First-principles data

## trigonal Cd₂Zn₂S₃Se (space group P3m1, trigonal)
HSE06@PBE results
computed energy band gap: 2.19 eV

## Zr3Cu (space group Pm-3m)
MS2 results
D(E) averaged from about 0.2 eV below to about 0.2 eV above EF: 1.239 states/eV per atom
Fermi velocity averaged over the Fermi surface: 2.824 10⁵ m/s